Simulation summary

amorphous oxide of In and Zn in the atomic ratio 1:5, O atom (bonded to 1 In and 3 Zn; 3.09 Å from the defect) at an O vacancy (charge +2; the missing O was bonded to 2 In and 2 Zn; nearest metals Zn at 2.0 Å, In at 2.4 Å, Zn at 2.6 Å, In at 2.9 Å and Zn at 3.3 Å)
functional: DFT (r2SCAN)
remark: such values missed their lab check; a learned potential made the glass
oxygen-17 quadrupolar coupling C_Q: 2.26 MHz
quadrupolar asymmetry parameter ηQ: 0.17

SiHI2(ads) → SiHI(ads) + I(ads) on TiSi(210) (Si termination, b < c < a setting)
functional: harmonic transition-state theory on rev-vdW-DF2
remark: this method missed its lab check on barriers; a bond is so stretched that an adsorbate may be little more than its pieces; no saddle, as the path falls straight to the products
log10(k1/s⁻¹), forward step, T = 200 °C: 12.0
log10(k1/s⁻¹), forward step, T = 300 °C: 12.1

a 5-atom Al cluster on monolayer 1T-HfS2, unreacted with the surface
functional: DFT-PBEsol
remark: the same calculation in r2SCAN+rVV10 missed its lab check
energy change on going from the flat-lying to the heaped or upright form: -0.13 eV

pristine Mo(110), F atom (bonded to C; F-C 1.34 Å; one of 3 alike) of intact adsorbed hexafluoroacetylacetone (enol), coverage 0.89 per nm²
functional: RPBE ΔSCF on r2SCAN+rVV10 geometries
remark: not checked against measurements
core-level F 1s binding-energy shift (relative to F bonded to C in gaseous Hhfac, F-C 1.35 Å, after adding the adsorbate-free surface's work function): -2.13 eV

SiO2 (amorphous, surface OSiMe3: 2.1 nm⁻², surface OH: 2.1 nm⁻²), band of the bend of OH bonded to Si (mixed with the Si-O stretch of OH bonded to Si; motion of the slab's own bonds; one mode per cell), 1.5 nm² cell
functional: rev-vdW-DF2
remark: such values missed their lab check in r2SCAN+rVV10; one small patch, and a learned potential made the glass
ν̃_harm: 967 cm^-1

the gas-phase insertion SiH2Cl2 + GeH2 → GeH2ClSiH2Cl
functional: ωB97X-D3(BJ)
distance between the Si and Cl atoms of the reacting bond in the first reactant: 2.04 Å
first-reactant Mayer bond order for the Si–Cl bond that undergoes reaction: 1.18
q(Si) (Hirshfeld, reactant 1): 0.35 e

pristine Ir(111), C atom (in C7H9Ru; bonded to 3 C and Ru) of the adsorbed product of the step Ru(EtCp)2 → Ru(EtCp)* + EtCp*, coverage 0.98 per nm²
functional: PBEsol ΔSCF on r2SCAN+rVV10 geometries
remark: its lab check passed, but had no case like this; the product may have lower forms
C 1s core-level binding energy relative to EF (calibrated against one experimental peak): 284.58 eV

diffusion of the interstitial H along the coincidence interface of Si-terminated NiSi2(111) with N-terminated TiN(111), matched at 7:12 surface cells, rotated by 10.9°, TiN strained by -2.8% and -2.8%
functional: DFT (r2SCAN)
remark: this method missed its lab check; an idealized interface
energy barrier to migration along [-101]: 0.82 eV
energy barrier to migration along [1-21]: 0.82 eV
minimum migration barrier over directions, relative to the bulk value: 0.54 eV
migration barrier in the easiest direction minus the bulk's, plus the segregation energy: -1.23 eV